isolated Mo adatom on Mo(110) with in-surface Ta at a concentration of 1/4 ML
functional: r²SCAN+rVV10
remark: the added element's arrangement is assumed
shortest interatomic distance to Mo at the top of the lowest hopping barrier: 2.29 angstrom
height above the topmost atom of the clean surface at the saddle point of the lowest-barrier hop: 1.83 angstrom
q_Bader(TS), lowest-barrier hop: -0.15 e
magnitude of the adatom's Hirshfeld spin moment at the transition state of the lowest-barrier hop: 0.00 μB